crystal & symmetry & system & theory & remark & formation enthalpy [eV/atom] \\
\hline
BiSbSTe2 & R3m & sheet, 1 layer & MS2 & doubtful: it includes the strain energy of another functional's geometry & -0.14 \\